First-principles data

| crystal | symmetry | case | method | remark | result |
|---|---|---|---|---|---|
| gas-phase dissociative electron attachment e⁻ + TeCl(NEtMe) → Te(NEtMe)⁻ + Cl | - | - | PBE0-D3(BJ)//ωB97X-D3(BJ) | not checked against measurements | 0 K thermochemical threshold energy 1.18 eV |
| bare Ir(111) | - | ordered monolayer of the phosphonic acid C12H27O3P (R-PO(OH)2 → RPO3H* + ½ H2, R = dodecyl) | optB88-vdW on rev-vdW-DF2 geometries | this kind of calculation missed its lab check | surface density that minimises the energy per adsorbed molecule (3.93, 4.49 and 5.24 compared) 3.93 molecules/nm² |
| Zn/Ti co-substituted wurtzite GaN with cation-site fractions of 8.33% Zn and 8.33% Ti | - | fully relaxed, single Ga40Zn4Ti4N48 SQS, single domain | GGA-PBEsol | not checked against measurements | piezoelectric stress constant e33 0.87 C/m2; piezoelectric stress constant e31 -0.42 C/m2; piezoelectric stress constant e15 -0.24 C/m2; e31,eff of a substrate-clamped thin film -0.68 C/m2 |
| clean TiO2 anatase (101) | - | ordered monolayer of the carboxylic acid C7H6O2 (R-COOH → RCOO* + H*, R = phenyl, H* on a surface anion), areal density 2.58 nm⁻², 1-molecule supercell | rev-vdW-DF2 | this kind of calculation missed its lab check; such tilts were far too large | tilt angle of the tails relative to the surface normal 50 degrees |
| a-InGaZnO4 (cooling rate 270 K/ps) | - | Zn atom (bonded to 4 O at 1.88 to 2.11 Å), quenched, defect-free, sample ID 7 | r2SCAN with semicore states | such values missed their lab check; a learned potential made the glass | electric quadrupole interaction constant C_Q(⁶⁷Zn) 24.8 MHz |
| bare wurtzite ZnO(10-10) | - | surface Zn atom (bonded to 2 O, and to N of the adsorbate; 0.2 Å above the adsorbate-free surface's top heavy atom) beside the adsorbed product of the step Hf(NMe2)4 → Hf(NMe2)3* + NMe2*, coverage 0.75 per nm² | r2SCAN+rVV10 | the product may have lower forms | shortest Zn–O bond length 1.94 Å; length of the longest zinc–oxygen bond 2.00 Å; d(Zn–N_ads) 1.91 Å |
| gaseous Ni(CO)3(OH2) | - | name: aquatricarbonylnickel | ωB97X-D3(BJ) | - | shortest centre–ligand Ni–C bond distance 1.801 Å; longest centre–ligand distance r_max(Ni–C) 1.808 Å; Ni–O interatomic distance (central atom to ligand) 2.283 Å; smallest C–Ni–C bond angle 114 degrees; largest ∠C–Ni–C 115 degrees; smallest C–Ni–O bond angle 103 degrees |
| dimethylaluminum chloride on clean Co(0001) | - | molecularly adsorbed at 1.19 per nm² | r2SCAN+rVV10 | this method missed its lab check; partly dissociated, with a bond stretched by over 18%; counts from the monomer, though the vapour can be largely dimers; at best metastable, as a reacted form is lower in r2SCAN+rVV10 | binding energy to the surface (negative if bound) -1.76 eV |
| Cu | Fm-3m | free-standing (111) slab, 1.24 nm thick,, slab of 6 atomic layers, ordered F adlayer (9 atoms/nm²) on the top surface | r²SCAN | not checked against measurements | adsorption energy per F atom relative to ½ F2 (negative = bound, no ZPE) -2.96 eV |
| O vacancy in the vicinity of the a-In3GaZn2O8/a-Al2O3 interface | - | 5.2 Å into the amorphous Al2O3 from interface 1, total charge 0, reaction: the O vacancy + H2 → 2 H on its cations | RPBE | one path at one site in one model; may include a change elsewhere in the stack; not checked against measurements | final-state energy relative to the isolated neutral site and gas-phase H2 -0.23 eV |
| Ga dangling bond (two As and one O neighbours) near the interface of Al2O3 on Ga-terminated GaAs(001) | - | 0.8 Å into the GaAs from interface 1, the upper cation-terminated (001) face of GaAs against Al2O3, total charge +1, reaction: Ga-H + H on an anion → bare Ga + H2 | HISS | one path at one site in one model; not checked against measurements | initial-state energy relative to an isolated neutral dangling bond, gas-phase H2 and a hole at the valence-band maximum of GaAs -1.86 eV; E(TS) − E(neutral DB) − E(H2, gas) − E(hole at GaAs VBM) -1.01 eV; final-state energy relative to the isolated neutral dangling bond, gas-phase H2 and a hole at the GaAs VBM -1.03 eV |
| Al(C2H5)* → Al* + C2H5* on the Al/Rh-terminated RhAl(110) surface | - | - | RPBE//rev-vdW-DF2 | this method puts whole depositions too far uphill | reaction energy E_rxn, non-interacting separate adsorbates 1.27 eV |
| amorphous Ga2O3 | - | O atom (bonded to 3 Ga at 1.83 to 1.99 Å) (the lower in coupling of 2 such), defect-free, quenched sample 4 | HSE06 on r2SCAN geometries | such values missed their lab check; a learned potential made the glass | oxygen-17 quadrupolar coupling C_Q 5.16 MHz |
| formation of SiH2F(OH) and SiH(GeH3)(SiH3)2 from HF and Si(GeH3)(SiH3)2(SiH2OH) in aqueous solution | - | purely implicit solvation in pure water, undissociated molecules at 1 M | r2SCAN-D4/SMD//B3LYP-D4 | checked against only a few measurements; the continuum hydrates HF too weakly | reaction Gibbs energy Δ_rG at 25 °C -131.1 kJ/mol |
| α-Al2O3 | R-3c | Be on Al's site, charge +3, Be relaxed off the site | r²SCAN | - | Be self-force constant along the softest principal axis 12.2 eV/Å²; on-site force constant of Be along the intermediate principal axis 15.4 eV/Å²; on-site force constant of Be along the stiffest direction 26.1 eV/Å² |
| the gas-phase reaction SnCl3(OtBu) → SnCl3(OH) + Me2C=CH2 | - | - | transition-state theory on PBE0-D3(BJ) | not checked against measurements | log10 k∞ (s⁻¹) at 200 °C -8.4; log10 k∞ (s⁻¹) at 300 °C -4.5; log10 k∞ (s⁻¹) at 400 °C -1.7 |
| H-covered Si(001)-2×1, with one C atom just under the site | - | reaction GeH4(g) + H* → GeH3* + H2(g) (exchange with a surface group; the molecule's Ge atom gives one of its own H atoms to the leaving group, and takes the surface's) at a surface Si atom, surface cell area 2.36 nm² | RPBE//r2SCAN+rVV10 | not checked against measurements | activation barrier relative to the adsorbed state 1.99 eV; apparent barrier referenced to separated reactants 2.19 eV; reverse activation energy from the adsorbed products 2.11 eV; effective energy barrier including the desorption step (largest climb from any state to any later state) 2.19 eV |
| the gas-phase dissociation AlMe2(OSiH3) → AlMe(OSiH3) + CH3 | - | - | PBE0-D3(BJ)//ωB97X-D3(BJ) | not checked against measurements | bond dissociation energy at 0 K 3.38 eV |
| initially clean W(110) surface with F at a coverage of 10.6 × 10¹⁴ cm⁻² | - | recoil ejection of F from the surface, single trajectory, topmost F bonded to 2 W atoms of the slab and given 5.636 eV of kinetic energy along the outward normal, 0.85 nm² supercell, T = 0 K | r2SCAN molecular dynamics | - | site-projected magnetic moment of the F (atomic spheres) at 7.4 fs 0.00 μ_B; site-projected magnetic moment of the F (atomic spheres) at 16.26 fs 0.00 μ_B; site-projected magnetic moment of the F (atomic spheres) at 25.55 fs 0.00 μ_B; site-projected magnetic moment of the F (atomic spheres) at 39.61 fs 0.44 μ_B; site-projected magnetic moment of the F (atomic spheres) at 56.31 fs 0.53 μ_B |
| zinc-blende InAs | - | Ir dopant on an In site (Ir_In) | r2SCAN+rVV10 | the spin is unsure | N_unpaired (q = +2) 0.0; N_unpaired (q = +1) 1; μ_Ir in the PAW sphere at defect charge state q = +1 0.37 μ_B |
| gas-phase EI fragmentation pathway SiF2Br + e⁻ → SiFBr + F⁺ + 2e⁻ | - | - | PBE0-D3(BJ)//ωB97X-D3(BJ) | not checked against measurements | 0 K thermochemical threshold energy 22.03 eV |
| beta-Si3N4 | P63/m | vacancy of N, charge 0, spin 1/2, on the N site with 3 Si at a mean 1.73 Å, about Cs symmetry, nucleus: Si with 3 N at 1.76 to 1.80 Å, 3.02 Å from the atom with the most spin | HSE | - | integrated spin magnetization in the atom's Voronoi volume 0.102 electrons; PAW-sphere s spin population of the atom 0.017 electrons; spin-up minus spin-down p occupation in the atom's PAW sphere 0.022 electrons; N_d↑ − N_d↓ in the atom's PAW sphere 0.010 electrons |
| the reaction CH3O* → CH3* + O* on Si-terminated NiSi2(111) | - | - | r2SCAN+rVV10//rev-vdW-DF2 | the same calculation in rev-vdW-DF2 missed its lab check | forward barrier E_a,fwd, referenced to the adsorbed reactant 2.51 eV |
| otherwise H-covered Si(001)-2×1 | - | band of the symmetric C-H stretch of CH3 bonded to Ge (one mode per cell) at the reacting site after the step SiH3CH3(g) → SiH3* + CH3* (at neighbouring atoms of two dimers in one row (bare Ge and bare Ge)), 2.4 nm² cell | GGA-PBEsol | the product may have lower forms | average bond length for the stretching mode 1.101 Å |